First-principles data

DFT (r2SCAN) gives a nanosheet of TiSTe (at an in-plane biaxial strain of +1%) (remark: doubtful) a work function of 5.04 eV.
DFT (r2SCAN) gives HfRh3(111) (space group Pm-3m) (6.7 Å thick) a work function of 4.67 eV.
DFT (r2SCAN) predicts that Ta2Nb3WC6(100) (space group C2/m) (4.7 Å thick) has a work function of 4.06 eV.
Experimentally, Bi (R-3m) has a work function of 4.35 eV (polycrystal). DFT (PBE) predicts that rhombohedral elemental bismuth(10-11) (space group R-3m) (11.3 Å thick) (remark: doubtful) has a work function of 4.29 eV.
DFT (r2SCAN) gives W3MoSi8(010) (space group Immm) (7.9 Å thick) a work function of 4.61 eV.
DFT (PBEsol) predicts that RuCo(11-20) (space group R-3m) (3.9 Å thick) (remark: not the ground state) has a work function of 4.48 eV.
DFT (r2SCAN) predicts that a slab cut parallel to the (110) plane of NiAl (nickel monoaluminide) (roughly 12 Å in thickness, outermost Al sites occupied by Sn) has a work function of 4.25 eV.
DFT (PBE) gives a slab cut parallel to the (001) plane of NbC (columbium carbide) (roughly 11 Å in thickness, outermost Nb sites occupied by Hf) a work function of 3.29 eV.
DFT (PBE) predicts that Fe3Co(010) (space group Cmmm) (8.1 Å thick) has a work function of 4.81 eV.
optB86b-vdW gives a nanosheet of TiSnS4 (space group C2/m) (layer count 3) (remark: doubtful) a work function of 6.47 eV.
DFT (r2SCAN) gives TaWMoP3(010) (space group Amm2) (8.1 Å thick) a work function of 4.47 eV.
As measured, Ag (Fm-3m) has a work function of 4.74 eV. RPBE predicts that the (0001) surface of 4H-Ag (space group P63/mmc) (11.9 Å film) has a work function of 4.29 eV.
DFT (LDA) gives CoPtSi4(101) (space group P4/mmm) (6.4 Å thick) a work function of 5.02 eV.
Experimentally, TiC (Fm-3m) has a work function of 3.4 eV. DFT (PBEsol) gives the (10-10) surface of TiC (space group P63/mmc) (12.4 Å film) a work function of 3.76 eV.
DFT (PBEsol) predicts that P at the Te position (P(Te)) (site 2 of 6) in a sheet of Bi2InSbTe6 (1/12 substitution) (remark: doubtful) has a work function of 5.07 eV.
DFT (PBE) predicts that W2MoSi6(100) (space group C2/m) (5.9 Å thick) has a work function of 4.92 eV.
DFT (r2SCAN) predicts that Ti3NbAl2C2(11-20) (space group P3m1) (7.7 Å thick) has a work function of 3.25 eV.
DFT (PBEsol) gives NiRu(101) (space group P4/mmm) (10.5 Å thick) a work function of 5.23 eV.
DFT (LDA) predicts that the (001) surface of HfTiN2 (space group Pmmn) (15.8 Å film) has a work function of 3.23 eV.
DFT (PBE) predicts that FePt2Ni(110) (space group Pmmm) (8.6 Å thick) has a work function of 5.18 eV.
DFT (PBE) predicts that Nb2WCN2(11-20) (space group P3m1) (5.9 Å thick) has a work function of 4.18 eV.
DFT (PBE) gives the (11-20) surface of PdTe2 (space group P-3m1) (10.1 Å film) a work function of 4.70 eV.
DFT (PBEsol) predicts that Au3AgIn(11-20) (space group P3m1) (9.2 Å thick) has a work function of 4.73 eV.
DFT (LDA) predicts that the (10-10) surface of Hf2CH (space group R-3m) (4.7 Å film) has a work function of 3.72 eV.
As measured, NiSi (Pnma) has a work function of 4.82 eV. DFT (r2SCAN) predicts that the (001) surface of NiSi (nickel monosilicide) (space group Pmmn) (18.7 Å thick) has a work function of 4.63 eV.
r2SCAN+rVV10 predicts that a nanosheet of NbWTe3S has a work function of 5.17 eV.
optB88-vdW predicts that TiMoN(100) (space group Imma) (8.3 Å thick) has a work function of 3.72 eV.
rev-vdW-DF2 gives Ti2PdZn(110) (space group P4/mmm) (4.5 Å thick) a work function of 4.70 eV.
DFT (PBE) predicts that orthorhombic distrontium germanide(110) (space group Pnma) (6.6 Å thick) has a work function of 2.77 eV.
DFT (PBEsol) predicts that RhPb2(101) (space group I4/mcm) (6.7 Å thick) has a work function of 4.03 eV.
DFT (PBE) gives ZrTaN2(11-20) (space group P-6m2) (6.1 Å thick) a work function of 3.82 eV.
RPBE predicts that the (001) surface of CoNi2Si6 (space group Immm) (11.3 Å film) has a work function of 4.64 eV.